Simulation summary

When ZnBa2TeO6 (Fm-3m) is calculated with r²SCAN+rVV10, the magnetization M is 0.00 Bohr magnetons per atom.
When VNbSrO6 (Pna2_1) is calculated with r²SCAN, the magnetization M is 0.00 Bohr magnetons per atom.